{"compound": "Na3In(PO4)2", "space_group": "C2/m", "system": "(100) surface, ending in half a plane of O over Na", "method": "DFT (r2SCAN)", "calculated band gap at the surface [eV]": 3.19}
{"compound": "Ca4In2O", "space_group": "I4_1/amd", "system": "neutral In vacancy, indium-rich environment", "method": "DFT (r2SCAN)", "formation energy before geometry optimization [eV]": 2.60}
{"compound": "stannite Cu2CdSiTe4", "space_group": "I-42m", "system": "(101) surface, ending in half a plane of Cd over Te", "method": "r2SCAN+rVV10", "E_surf [J/m2]": 0.58}
{"compound": "La2Au", "space_group": "Pnma", "system": "(101) surface, ending in half a plane of La over Au", "method": "DFT (r2SCAN)", "work function Φ [eV]": 2.91}
{"compound": "YAgTe2", "space_group": "P-421m", "system": "Fe on Y's site", "method": "r2SCAN+rVV10 with HSE06 band edges", "remark": "further charges may be stable", "zero-phonon transition energy for electron capture by the q = 0 defect [eV]": 1.19, "d_FC (electron capture, initial charge state 0) [eV]": 0.15, "⟨ħω⟩ (e⁻ capture, initial q = 0) [meV]": 16, "lower bound on the Huang–Rhys factor S for electron capture in charge state 0": 9.6, "classical nonradiative multiphonon (NMP) barrier for electron capture in charge state 0 [eV]": 1.79, "PL peak position for radiative electron capture by the 0 charge state [eV]": 1.04}
{"compound": "Ga0.35In0.65TaO4", "space_group": "P2/c", "system": "chemically disordered alloy", "method": "hybrid DFT (HSE06)", "calculated band gap with SOC [eV]": 5.26, "calculated minimum vertical gap between the valence and conduction bands [eV]": 5.57, "calculated bandgap bowing coefficient b [eV]": 0.10}
{"compound": "C14H11LiO4", "space_group": "P-1", "system": "substitutional N on the O site, Wyckoff 2i, x = 0.47, y = 0.93, z = 0.12, at equilibrium with the decomposition phases", "method": "r2SCAN+rVV10 with HSE06 band edges", "formation energy in the +1 charge state with the Fermi level at the valence band maximum [eV]": 3.21, "formation energy in the 0 charge state with the Fermi level at the valence band maximum [eV]": 2.67, "formation energy in the -1 charge state with the Fermi level at the valence band maximum [eV]": 4.83}
{"compound": "BiGaIn2S6", "space_group": "P2_1/m", "system": "substitutional Mg on the Ga site", "method": "r2SCAN+rVV10 with HSE06 band edges", "number of unpaired electrons (q = 0)": 1, "number of unpaired electrons (q = -1)": 0.00}
{"compound": "(001)-oriented Gd2O14S2Te2Zn surface", "space_group": "P-1", "system": "top layer Gd, then O, from the bulk band edges", "method": "DFT (r2SCAN)", "IP [eV]": 7.49}
{"compound": "(101)-oriented GeSi3 surface", "space_group": "P-4m2", "system": "top layer GeSi, then 2 Si", "method": "DFT (r2SCAN)", "work function Φ [eV]": 5.13}
{"compound": "LaSbSrTe", "space_group": "R3m", "system": "substitutional Zr on the La site", "method": "r2SCAN+rVV10 with HSE06 band edges", "(0/+) level relative to the valence band maximum [eV]": 0.90, "(0/+) level's depth below the conduction band minimum [eV]": 0.01}
{"compound": "(100)-oriented DyIn5Rh surface", "space_group": "P4/mmm", "system": "top layer a half-occupied layer of In, then DyRhIn2", "method": "DFT (r2SCAN)", "E_surf [J/m2]": 1.01}
{"compound": "(100)-oriented AgO8V3 surface", "space_group": "P2_1/m", "system": "top layer O, then O and VO", "method": "DFT (r2SCAN)", "mean tensile surface stress (τ_11 + τ_22)/2 [N/m]": 2.2}
{"compound": "Ra2Se3Sr", "space_group": "P-3m1", "system": "Se vacancy, 2d site at (1/3, 2/3, 0.85)", "method": "hybrid DFT (HSE06)", "remark": "further charges may be stable", "(+/2+) level relative to the valence band maximum [eV]": 1.69, "(+/2+) level's depth below the conduction band minimum [eV]": 1.27, "(0/+) level relative to the valence band maximum [eV]": 2.67, "(0/+) level's depth below the conduction band minimum [eV]": 0.29}
{"compound": "monoclinic ZrO2", "space_group": "P21/c", "system": "Al on Zr's site next to Hf on Zr's site", "method": "hybrid DFT (HSE06)", "remark": "the host may rearrange around Al_Zr–Hf_Zr(+1); shallow levels aren't counted", "maximum stable charge [e]": 1}
{"compound": "Ag2MgSSe3Si", "space_group": "Cm", "system": "substitutional F on the Se site, 4b position, fractional coordinates 0.11, 0.23, 0.71", "method": "r2SCAN with HSE06 band edges", "(-/+) level relative to the valence band maximum [eV]": 1.48, "(-/+) level's depth below the conduction band minimum [eV]": 0.42}